Computed values

Cu₂SnS₃ in C2, monoclinic by r2SCAN+rVV10 -> net magnetic moment μ 0.00 μB per atom
C₃S₂Cl₄ in P1̄, triclinic by vdW-DF2 -> net magnetic moment μ 0.00 μB per atom
CrVO₂F in Cc, monoclinic by r2SCAN+rVV10 -> net magnetic moment μ 0.15 μB per atom
MoSi₂O₅(AsO₄) in Ccc2, orthorhombic by HSE06 -> net magnetic moment μ 0.00 μB per atom
PrCuTe₂ in P2₁/c, monoclinic by PBE (remark: 4f moments left out) -> net magnetic moment μ 0.00 μB per atom
LiSr₂SiO₄F in P2₁/m, monoclinic by r²SCAN -> net magnetic moment μ 0.00 μB per atom
BaAl₂Te₄ in I422, tetragonal by r²SCAN -> net magnetic moment μ 0.00 μB per atom
Cs7KPdP in Pm by r²SCAN -> net magnetic moment μ 0.00 μB per atom
Rb7LiC48Cl8 in Pm by r2SCAN+rVV10 -> net magnetic moment μ 0.00 μB per atom
WOs₂B in Pnma, orthorhombic by r²SCAN -> net magnetic moment μ 0.00 μB per atom
GdZnGe in P63/mmc by r²SCAN -> net magnetic moment μ 0.00 μB per atom
LaPdPb in P6̄2m, hexagonal by PBE -> net magnetic moment μ 0.00 μB per atom
delafossite AgCrO₂ in R3̄m, rhombohedral by PBE -> net magnetic moment μ 0.00 μB per atom
Zr₂Ir₂BiSb in P3m1, trigonal by r2SCAN+D4 -> net magnetic moment μ 0.00 μB per atom
Ti₇Mo₂Al₃ in I4/mmm, tetragonal by r²SCAN -> net magnetic moment μ 0.28 μB per atom
K5Na3O4 in Amm2 by HSE06 -> net magnetic moment μ 0.00 μB per atom
CoF₃ in C222₁, orthorhombic by r2SCANh -> net magnetic moment μ 0.00 μB per atom
CaTaF₇ in Cmcm, orthorhombic by HSE06 -> net magnetic moment μ 0.00 μB per atom
Ba₂LaO₂(AsO₄) in Amm2, orthorhombic by HSE06 -> net magnetic moment μ 0.00 μB per atom
L12 LaSn3 in Pm-3m by PBE -> net magnetic moment μ 0.00 μB per atom
K₅Ba₂MnSi₂ in Amm2, orthorhombic by r²SCAN -> net magnetic moment μ 0.02 μB per atom
MnPd₃N in Pm3̄m, cubic by PBE -> net magnetic moment μ 0.00 μB per atom
Na₂MnCl₄ in Pbam, orthorhombic by PBE -> net magnetic moment μ 0.00 μB per atom
ordered Ta₀.₅Nb₀.₅Te₂ in P3̄m1, trigonal by r2SCAN+D4 -> net magnetic moment μ 0.00 μB per atom
LiGaB₂O₅ in P1, triclinic by r²SCAN -> net magnetic moment μ 0.00 μB per atom
Ti₆AlGeH₂ in Fm3̄m, cubic by r²SCAN (remark: the magnetic order is undecided) -> net magnetic moment μ 0.00 μB per atom
Nb₅AuBeGe in Fmmm, orthorhombic by r²SCAN -> net magnetic moment μ 0.00 μB per atom
CsMgAsO₄ in P2₁/c, monoclinic by r²SCAN -> net magnetic moment μ 0.00 μB per atom
CaNb2O6 in Pmc21 by r²SCAN -> net magnetic moment μ 0.00 μB per atom
NaFeS2 in R-3m by r2SCAN+rVV10 -> net magnetic moment μ 0.00 μB per atom
Rb₂PbBr₆ in Fm3̄m, cubic by r2SCAN+rVV10 -> net magnetic moment μ 0.00 μB per atom
LiBa₂AlGe₂ in P4̄m2, tetragonal by PBE -> net magnetic moment μ 0.00 μB per atom